DFT results

| crystal | case | functional | Hf-O distance (bond that the reaction forms) [Å] | Hf-O Mayer bond order (bond that the reaction forms) | H-C distance (bond that the reaction forms) [Å] | H-C Mayer bond order (bond that the reaction forms) | H-O distance (bond that the reaction forms) [Å] | H-O Mayer bond order (bond that the reaction forms) |
|---|---|---|---|---|---|---|---|---|
| product complex of the gas-phase reaction Hf(CH3O)(MeCp)2(CH3) + HOSiH2OSiH2OH → Hf(OSiH2OSiH2OH)(CH3O)(MeCp)(CH3) + MeCpH | singlet; path: direct proton transfer from the second OH; second reactant: a molecular model of a pair of neighbouring silanols; surface modeled: silica; MeCpH: 1-methylcyclopentadiene | ωB97X-D3(BJ) | 2.01 | 0.85 | 1.10 | 0.90 | 0.98 | 0.84 |